DFT results

compound & symmetry & system & functional & result \\
\hline
monoclinic GeLiO$_{5}$Ta & Cc & gap: HSE06 & the Bethe-Salpeter equation (on r2SCAN's bands) & BSE binding energy of the lowest singlet exciton 1.009 eV; energy offset ΔE of the lowest optically bright exciton from the lowest singlet state 327 meV; total oscillator strength per unit volume of the lowest-energy bright exciton 0.67 per nm³; first bright exciton's oscillator strength in its most strongly absorbed polarisation 2.0 per nm³; singlet–triplet exchange splitting of the lowest exciton 221.0 meV \\
tetragonal O$_{3}$SrTi & I4/mcm & - & the Bethe-Salpeter equation (on r2SCAN's bands) & BSE binding energy of the lowest singlet exciton 0.386 eV; energy spacing from the lowest singlet exciton (S$_{1}$) to the first nondark one 336 meV; singlet–triplet exchange splitting of the lowest exciton 19.0 meV \\
triclinic KO$_{6}$SbW & P$\bar{1}$ & gap: HSE06 & the Bethe-Salpeter equation (on r2SCAN's bands) & BSE binding energy of the lowest singlet exciton 0.770 eV; energy offset ΔE of the lowest optically bright exciton from the lowest singlet state 540 meV; total oscillator strength per unit volume of the lowest-energy bright exciton 0.52 per nm³; first bright exciton's oscillator strength in its most strongly absorbed polarisation 1.6 per nm³; singlet–triplet exchange splitting of the lowest exciton 260.1 meV \\
orthorhombic B$_{2}$CsO$_{6}$Ta & Pmn2$_{1}$ & gap: HSE06 & the Bethe-Salpeter equation (on r2SCAN's bands) & BSE binding energy of the lowest singlet exciton 0.968 eV; energy offset ΔE of the lowest optically bright exciton from the lowest singlet state 216 meV; total oscillator strength per unit volume of the lowest-energy bright exciton 0.20 per nm³; first bright exciton's oscillator strength in its most strongly absorbed polarisation 0.6 per nm³; singlet–triplet exchange splitting of the lowest exciton 257.6 meV \\
monoclinic LiN$_{6}$Na$_{2}$O$_{2}$Sc & C2/m & - & the Bethe-Salpeter equation (on r2SCAN's bands) & BSE binding energy of the lowest singlet exciton 2.522 eV; energy offset ΔE of the lowest optically bright exciton from the lowest singlet state 2237 meV; energy spacing from the lowest singlet exciton (S$_{1}$) to the first nondark one 2237 meV; total oscillator strength per unit volume of the lowest-energy bright exciton 0.33 per nm³; first bright exciton's oscillator strength in its most strongly absorbed polarisation 1.0 per nm³; singlet–triplet exchange splitting of the lowest exciton 959.2 meV \\
orthorhombic ClCsF$_{4}$ & Immm & gap: HSE06 & the Bethe-Salpeter equation (on r2SCAN's bands) & BSE binding energy of the lowest singlet exciton 3.868 eV; energy offset ΔE of the lowest optically bright exciton from the lowest singlet state 2006 meV; total oscillator strength per unit volume of the lowest-energy bright exciton 0.21 per nm³; first bright exciton's oscillator strength in its most strongly absorbed polarisation 0.6 per nm³; singlet–triplet exchange splitting of the lowest exciton 788.9 meV \\
fluoroperovskite CaCsF$_{3}$ & - & - & the Bethe-Salpeter equation (on r2SCAN's bands) & BSE binding energy of the lowest singlet exciton 1.365 eV; energy offset ΔE of the lowest optically bright exciton from the lowest singlet state 0.000 meV; total oscillator strength per unit volume of the lowest-energy bright exciton 22.59 per nm³; first bright exciton's oscillator strength in its most strongly absorbed polarisation 22.6 per nm³; singlet–triplet exchange splitting of the lowest exciton 302.1 meV \\
rhombohedral B$_{2}$BaHfO$_{6}$ & R$\bar{3}$c & gap: HSE06 & the Bethe-Salpeter equation (on r2SCAN's bands) & BSE binding energy of the lowest singlet exciton 1.116 eV; energy offset ΔE of the lowest optically bright exciton from the lowest singlet state 436 meV; singlet–triplet exchange splitting of the lowest exciton 51.1 meV \\
Cs3Bi2Cl9 & R-3m & gap: HSE06 & the Bethe-Salpeter equation (on r2SCAN's bands) & BSE binding energy of the lowest singlet exciton 0.734 eV; energy offset ΔE of the lowest optically bright exciton from the lowest singlet state 0.000 meV; total oscillator strength per unit volume of the lowest-energy bright exciton 0.96 per nm³; first bright exciton's oscillator strength in its most strongly absorbed polarisation 2.9 per nm³; singlet–triplet exchange splitting of the lowest exciton 628.4 meV \\
ReO3-type F$_{3}$Sc & - & gap: G0W0 & the Bethe-Salpeter equation (on r2SCAN's bands) & BSE binding energy of the lowest singlet exciton 2.832 eV; energy offset ΔE of the lowest optically bright exciton from the lowest singlet state 92 meV; total oscillator strength per unit volume of the lowest-energy bright exciton 13.97 per nm³; first bright exciton's oscillator strength in its most strongly absorbed polarisation 14.0 per nm³; singlet–triplet exchange splitting of the lowest exciton 140.1 meV \\
cubic Li$_{3}$PSe$_{4}$ & P$\bar{4}$3m & - & the Bethe-Salpeter equation (on r2SCAN's bands) & BSE binding energy of the lowest singlet exciton 1.303 eV; energy offset ΔE of the lowest optically bright exciton from the lowest singlet state 795 meV; total oscillator strength per unit volume of the lowest-energy bright exciton 0.43 per nm³; first bright exciton's oscillator strength in its most strongly absorbed polarisation 0.4 per nm³; singlet–triplet exchange splitting of the lowest exciton 332.6 meV \\
rhombohedral BaF$_{6}$Si & R$\bar{3}$ & gap: HSE06 & the Bethe-Salpeter equation (on r2SCAN's bands) & BSE binding energy of the lowest singlet exciton 1.581 eV; energy offset ΔE of the lowest optically bright exciton from the lowest singlet state 450 meV; total oscillator strength per unit volume of the lowest-energy bright exciton 3.93 per nm³; first bright exciton's oscillator strength in its most strongly absorbed polarisation 5.9 per nm³; singlet–triplet exchange splitting of the lowest exciton 245.1 meV \\
triclinic C$_{2}$Na$_{2}$O$_{4}$ & P$\bar{1}$ & - & the Bethe-Salpeter equation (on r2SCAN's bands) & BSE binding energy of the lowest singlet exciton 3.784 eV; energy offset ΔE of the lowest optically bright exciton from the lowest singlet state 2571 meV; energy spacing from the lowest singlet exciton (S$_{1}$) to the first nondark one 151 meV; total oscillator strength per unit volume of the lowest-energy bright exciton 0.14 per nm³; first bright exciton's oscillator strength in its most strongly absorbed polarisation 0.4 per nm³; singlet–triplet exchange splitting of the lowest exciton 447.2 meV \\
triclinic Cl$_{4}$I$_{6}$O$_{7}$S$_{2}$ & P1 & gap: HSE06 & the Bethe-Salpeter equation (on r2SCAN's bands) & BSE binding energy of the lowest singlet exciton 1.340 eV; energy offset ΔE of the lowest optically bright exciton from the lowest singlet state 738 meV; total oscillator strength per unit volume of the lowest-energy bright exciton 0.37 per nm³; first bright exciton's oscillator strength in its most strongly absorbed polarisation 1.1 per nm³; singlet–triplet exchange splitting of the lowest exciton 570.9 meV \\
tetragonal AlO$_{4}$P & I$\bar{4}$ & gap: HSE06 & the Bethe-Salpeter equation (on r2SCAN's bands) & BSE binding energy of the lowest singlet exciton 1.515 eV; energy offset ΔE of the lowest optically bright exciton from the lowest singlet state 1375 meV \\
orthorhombic Cl$_{3}$IW & Immm & - & the Bethe-Salpeter equation (on r2SCAN's bands) & BSE binding energy of the lowest singlet exciton 1.086 eV; energy spacing from the lowest singlet exciton (S$_{1}$) to the first nondark one 135 meV; singlet–triplet exchange splitting of the lowest exciton 226.2 meV \\
monoclinic Cs$_{2}$P$_{4}$S$_{11}$ & C2 & gap: HSE06 & the Bethe-Salpeter equation (on r2SCAN's bands) & BSE binding energy of the lowest singlet exciton 0.823 eV; singlet–triplet exchange splitting of the lowest exciton 206.3 meV \\
orthorhombic FO$_{3}$TaZn & Amm2 & gap: HSE06 & the Bethe-Salpeter equation (on r2SCAN's bands) & BSE binding energy of the lowest singlet exciton 0.947 eV; energy offset ΔE of the lowest optically bright exciton from the lowest singlet state 460 meV; total oscillator strength per unit volume of the lowest-energy bright exciton 1.02 per nm³; first bright exciton's oscillator strength in its most strongly absorbed polarisation 3.1 per nm³; singlet–triplet exchange splitting of the lowest exciton 56.9 meV \\
rhombohedral AsBa$_{2}$Cl & R$\bar{3}$m & - & the Bethe-Salpeter equation (on r2SCAN's bands) & BSE binding energy of the lowest singlet exciton 0.256 eV; energy offset ΔE of the lowest optically bright exciton from the lowest singlet state 7 meV; total oscillator strength per unit volume of the lowest-energy bright exciton 0.67 per nm³; first bright exciton's oscillator strength in its most strongly absorbed polarisation 1.0 per nm³; singlet–triplet exchange splitting of the lowest exciton 48.5 meV \\
monoclinic Ba$_{2}$H$_{5}$Ir & Cc & gap: HSE06 & the Bethe-Salpeter equation (on r2SCAN's bands) & BSE binding energy of the lowest singlet exciton 0.326 eV; energy offset ΔE of the lowest optically bright exciton from the lowest singlet state 118 meV; singlet–triplet exchange splitting of the lowest exciton 44.4 meV \\
cubic F$_{6}$HfMg & Fm$\bar{3}$m & - & the Bethe-Salpeter equation (on r2SCAN's bands) & BSE binding energy of the lowest singlet exciton 3.632 eV; energy offset ΔE of the lowest optically bright exciton from the lowest singlet state 743 meV; singlet–triplet exchange splitting of the lowest exciton 328.9 meV \\
LaAuO3 & Pbcm & gap: HSE06 & the Bethe-Salpeter equation (on r2SCAN's bands) & BSE binding energy of the lowest singlet exciton 1.064 eV; energy offset ΔE of the lowest optically bright exciton from the lowest singlet state 728 meV; total oscillator strength per unit volume of the lowest-energy bright exciton 0.21 per nm³; first bright exciton's oscillator strength in its most strongly absorbed polarisation 0.6 per nm³; singlet–triplet exchange splitting of the lowest exciton 286.3 meV \\
monoclinic LuNbO$_{4}$ & P2/c & - & the Bethe-Salpeter equation (on r2SCAN's bands) & BSE binding energy of the lowest singlet exciton 1.101 eV; energy offset ΔE of the lowest optically bright exciton from the lowest singlet state 744 meV; energy spacing from the lowest singlet exciton (S$_{1}$) to the first nondark one 131 meV; singlet–triplet exchange splitting of the lowest exciton 80.1 meV \\
monoclinic CCa$_{2}$N$_{2}$Te & C2/m & gap: G0W0 & the Bethe-Salpeter equation (on r2SCAN's bands) & BSE binding energy of the lowest singlet exciton 0.410 eV; singlet–triplet exchange splitting of the lowest exciton 40.1 meV \\
orthorhombic BLiO$_{2}$ & Pna2$_{1}$ & - & the Bethe-Salpeter equation (on r2SCAN's bands) & BSE binding energy of the lowest singlet exciton 1.419 eV; energy offset ΔE of the lowest optically bright exciton from the lowest singlet state 201 meV; energy spacing from the lowest singlet exciton (S$_{1}$) to the first nondark one 201 meV; singlet–triplet exchange splitting of the lowest exciton 258.0 meV \\
orthorhombic NNbO$_{3}$Sr$_{2}$ & Cmc2$_{1}$ & - & the Bethe-Salpeter equation (on r2SCAN's bands) & BSE binding energy of the lowest singlet exciton 0.378 eV; energy offset ΔE of the lowest optically bright exciton from the lowest singlet state 0.000 meV; energy spacing from the lowest singlet exciton (S$_{1}$) to the first nondark one 0.000 meV; total oscillator strength per unit volume of the lowest-energy bright exciton 0.73 per nm³; first bright exciton's oscillator strength in its most strongly absorbed polarisation 2.2 per nm³; singlet–triplet exchange splitting of the lowest exciton 121.1 meV \\
rhombohedral HfMgO$_{3}$ & R3c & - & the Bethe-Salpeter equation (on r2SCAN's bands) & BSE binding energy of the lowest singlet exciton 1.042 eV; energy offset ΔE of the lowest optically bright exciton from the lowest singlet state 36 meV; total oscillator strength per unit volume of the lowest-energy bright exciton 0.54 per nm³; first bright exciton's oscillator strength in its most strongly absorbed polarisation 1.6 per nm³; singlet–triplet exchange splitting of the lowest exciton 73.6 meV \\
tetragonal BCsF$_{4}$ & I4$_{1}$/amd & - & the Bethe-Salpeter equation (on r2SCAN's bands) & BSE binding energy of the lowest singlet exciton 1.925 eV; energy offset ΔE of the lowest optically bright exciton from the lowest singlet state 707 meV; total oscillator strength per unit volume of the lowest-energy bright exciton 8.56 per nm³; first bright exciton's oscillator strength in its most strongly absorbed polarisation 12.8 per nm³; singlet–triplet exchange splitting of the lowest exciton 180.5 meV \\
orthorhombic HfO$_{4}$Sn & Pnc2 & - & the Bethe-Salpeter equation (on r2SCAN's bands) & BSE binding energy of the lowest singlet exciton 0.328 eV; energy offset ΔE of the lowest optically bright exciton from the lowest singlet state 122 meV \\